Calculated properties

Calculations on NO* on NiSi(010) (Ni/Si termination, cell with b < a < c) with rev-vdW-DF2 yield a shortest N–Si bond length between adsorbate and surface of 1.76 Å, a shortest N–Ni bond length between adsorbate and surface of 1.88 Å, a shortest O–Si bond length between adsorbate and surface of 1.70 Å and a length of the N–O bond in the adsorbed state of 1.45 Å.
With rev-vdW-DF2, we obtain for NO on the Mo/Si-terminated (110) surface of tetragonal MoSi$_2$ (remark: some starts fell apart, so it may be short-lived) a shortest N–Si bond length between adsorbate and surface of 1.81 Å, a shortest N–Mo bond length between adsorbate and surface of 2.06 Å, a shortest O–Si bond length between adsorbate and surface of 1.81 Å, a shortest O–Mo bond length between adsorbate and surface of 2.15 Å and a length of the N–O bond in the adsorbed state of 1.52 Å.
Calculations on HNEtMe adsorbed on bare CoSi2(111), ending in a Si-Co-Si trilayer (non-dissociative adsorption, θ = 0.91 nm⁻²) with rev-vdW-DF2 yield a shortest bond from adsorbate N to surface Si of 1.99 Å.